CH$_{2}$CHCCH* → CHCHCCH* + H* on Mo(110)
functional: optB88-vdW//rev-vdW-DF2
remark: the same calculation in rev-vdW-DF2 missed its lab check
activation barrier from the adsorbed reactant: 0.54 eV
energy of the transition state relative to the gas-phase reactant: -4.09 eV

reaction Rh(EtCp)* → Rh(cyclo[C(CHCH3)CHCHCHCH])* + H* on Rh(111)
functional: RPBE//rev-vdW-DF2
activation barrier from the adsorbed reactant: 1.18 eV

HCN* → CH* + N* on Ru(0001)
functional: optB88-vdW//rev-vdW-DF2
remark: the same calculation in rev-vdW-DF2 missed its lab check
activation barrier from the adsorbed reactant: 0.64 eV
energy of the transition state relative to the gas-phase reactant: -1.23 eV

reaction Ir(MeCp)(cod)* → Ir(MeCp)* + cod* on Ir(211), cod: 1,5-cyclooctadiene
functional: r²SCAN+rVV10//rev-vdW-DF2
remark: the same calculation in rev-vdW-DF2 missed its lab check; DFT didn't follow the whole path; an earlier saddle may be higher
activation barrier from the adsorbed reactant: 0.72 eV
energy of the transition state relative to the gas-phase reactant: -4.35 eV